Simulation summary

Formula  Symmetry  Case  Method  Remark  Result
rutile SnO₂  -  sulfur dopant on an oxygen site (S_O), charge +1, spin 1/2, about C2v symmetry  PBEsol on HSE06 geometries  this charge is never the stable one  net spin on all the O atoms 0.44 electrons; net spin on all the S atoms 0.58 electrons; net spin on all the Sn atoms -0.02 electrons
m-ZrO₂  -  vanadium dopant on a zirconium site, charge -1, spin 1, about C1 symmetry  PBEsol on HSE06 geometries  -  net spin on all the O atoms 0.12 electrons; net spin on all the V atoms 1.82 electrons; net spin on all the Zr atoms 0.06 electrons
α-quartz SiO2  P3221  Zr on Si's site next to interstitial O, charge -1, spin 1/2, about C1 symmetry  r2SCAN on HSE06 geometries  -  net spin on all the O atoms 1.03 electrons; net spin on all the Si atoms -0.01 electrons; net spin on all the Zr atoms -0.02 electrons
wurtzite ZnO  -  sulfur dopant on an oxygen site (S_O), charge +1, spin 1/2, about C1 symmetry  DD-PBE0 on HSE06 geometries  this charge is never the stable one; not fully relaxed; probably depends on the cell's size; sensitive to the k-mesh  net spin on all the O atoms 0.61 electrons; net spin on all the S atoms 0.28 electrons; net spin on all the Zn atoms 0.12 electrons